DFT results

rev-vdW-DF2//r2SCAN+rVV10 run on clean Mo(110) surface, MoCl5 adsorbed on a full inhibitor layer of acetylacetone (enol) (bound by Hacac → C5H7O2* + ½ H2; 3.3 per nm²), less one molecule per cell,, cell footprint 1.54 nm² (remark: not checked against measurements) finished: molecular adsorption energy (negative if bound) = -2.92 eV
r2SCAN+rVV10//rev-vdW-DF2 run on the reaction Si3H8* → SiH3SiH2* + SiH3* on Si-terminated ZrSi2(021) (axes c < a < b) (remark: not checked against measurements; a pose with a barely broken bond is lower) finished: reaction energy relative to isolated adsorbed species, without coadsorbate interactions = -1.96 eV
r2SCAN (VASP) run on germanium (Fd-3m, #227), Tl replacing Ge at the coherent twin interface with (111) twin plane, q = -1 (remark: not checked against measurements) finished: ΔE_seg (site adjacent to the fault plane, nearest position, negative = segregation favored) = -0.034 eV
r2SCAN on r2SCAN+rVV10 geometries run on clean c-TaN(100) with a distorted structure, intact adsorbed Mo(CO)6, adsorption density 0.65 nm⁻² (remark: the thin slab distorts; the surface is metastable, as it has a lower form) finished: adsorbate-modified work function = 4.28 eV